{"compound": "formation of IrH₂I(CO)₃ from IrH(CO)₃ and HI by gas-phase oxidative addition", "method": "ωB97X-D3(BJ)", "remark": "the path may end in a higher isomer of the product", "Hirshfeld atomic charge q(Ir) in the product [e]": 0.03}
{"compound": "the gas-phase oxidative addition IrH(CO)3 + CH3OH → IrH2(CH3O)(CO)3", "method": "ωB97X-D3(BJ)", "Hirshfeld atomic charge q(Ir) in the product [e]": 0.12}